Calculated properties

When atomic N adsorbed on Si-terminated NbSi2(10-12) precovered with 15.6 Si per nm² (1.53 nm² cell) is calculated with rev-vdW-DF2 (remark: the surface itself rearranges; the layer rearranges into a lower form than its reference; the layer has a lower arrangement that the search missed; the layer is metastable), the minimum adsorbate–surface N–Si distance is 1.74 Å.
When adsorbed N₂ on a bare β-Si₃N₄ (0001) surface (molecular adsorption, coverage 0.67 nm⁻²) is calculated with r2SCAN+rVV10 (remark: the surface is metastable, as it has a lower form), the shortest N-Si bond length between adsorbate and surface is 2.00 Å and the largest Δr(N–N) upon adsorption is 0.001 Å.